compound, system, theory, remark, spin moment change Δm_s of the FM slab on coating [μB per molecule]
unmodified cobalt (0001), "ordered monolayer of the alkyne C6H10 (R-C≡CH → RCC* + ½ H2, R = butyl), 3.81 molecules per nm², 1 per cell", rev-vdW-DF2, not checked against measurements; uncertain by about 0.2 μB, -1.6